According to PBE0-D3(BJ) on r²SCAN+rVV10 geometries, one Kr atom in amorphous SiO2 of low density (at one cell's bottleneck, in a ring of 10 Si and 10 O atoms, centred 2.87 Å from the nearest atom of the undisturbed glass, closest contact Kr to O 3.01 Å) (remark: not checked against measurements; the glass is a bond-switching model) has a bottleneck energy of the easiest permeation path through the glass, relative to the permeant in vacuum of 0.02 eV and an E<sub>a</sub> for diffusion (highest transition state on the easiest route through the glass vs. the most stable site) of 0.32 eV.